hexagonal LuIrAl (No. 189)
functional: HSE
density of states within about 0.2 eV of the Fermi level: 0.478 states/eV per atom

NbMoSiC3 (P3m1), P3m1 order with 43% unlike pairs
functional: r²SCAN
calculated band gap: 0.0 eV

B4PAsSb2 (Amm2), at 1 GPa
functional: DFT-LDA
volume: 15 Å³/atom

trigonal W$_{2}$HfS$_{2}$Se$_{4}$ (No. 156)
functional: rev-vdW-DF2
formation energy: -0.8 eV/atom